DFT results

crystal  system  functional  remark  ground-state Bader charge of Ir [e]  net Bader charge of the core-ionized iridium atom, core-hole charge included [e]  max–min spread in initial-state Ir 4f7/2 chemical shifts among like atoms [eV]
Ir(111)-(2×2) with 0.25 ML of O in fcc sites  surface Ir atom (bonded to 9 Ir, and to I of the adsorbate; 1.2 Å below the adsorbate-free surface's top heavy atom; one of 2 alike) beside reacted SiH2I2 (split into HISi (on Ir and O), OH (with O from the slab, with no bond to the surface) and I (on Ir)), coverage 0.98 × 10¹⁴ cm⁻²  r2SCAN on r2SCAN+rVV10 geometries  other products may be lower  -0.06  -0.21  0.06